DFT results

## a free-standing (111) film of 8 cation layers cut from polar orthorhombic (Pca21) Hf0.5Zr0.5O2, polar axis c, Hf and Zr in alternate planes, with 4 H2O taken up on each face per 45 Å² cell
r²SCAN+rVV10 results
remark: not checked against measurements
ECoN in cation layer 7 (numbered from the positive face of the polarization): 6.6
ECoN in cation layer 8 (numbered from the positive face of the polarization): 6.7

## freestanding (112)-oriented tetragonal HfO$_{2}$ (P42/nmc) thin film with a thickness of 16 cation layers, 3.6 x 3.6 x 5.2 Å reference cell for hkl, uncovered surfaces, symmetry kept fixed
r²SCAN+rVV10 results
remark: not checked against measurements; keeps its phase only while its symmetry is held
eff. coordination no., cation layer 7 from the surface, avg. of both faces: 6.8
eff. coordination no., cation layer 8 from the surface, avg. of both faces: 6.8